Simulation summary

- LaAlO3, neutral O vacancy, rhombohedral, charge 0: RPA+ on r2SCAN's orbitals (remark: this method missed its lab check) formation energy with the chemical potential set to half the energy of a free O₂ molecule 6.89 eV